a trigonal Zr3RuRh2(10-10) slab (P-3m1) (film thickness 15.9 Å) was studied in r2SCAN+rVV10+SOC (remark: doubtful: it includes the strain energy of another functional's geometry), where its surface energy equals 2.06 J/m². monoclinic In5GaP6 (C2) was studied in SCAN+rVV10, where its computed widest band gap in the vicinity of the Fermi level equals 1.041 eV and its computed energy separation between the highest filled and lowest empty states equals 1.041 eV. Within HSE, a neutral Sr-on-Cd antisite in Sr2CdO3 (Imm2) (30-atom cell, from the pure elements) (remark: doubtful: it includes the strain energy of another functional's geometry) is found to have a formation energy of -3.41 eV. A neutral hafnium vacancy defect in rhombohedral HfSeH2 (R3m) (calculated in a cell of 32 atoms) was studied in GGA-PBEsol, where its computed energy separation between the highest filled and lowest empty states equals 0.000 eV.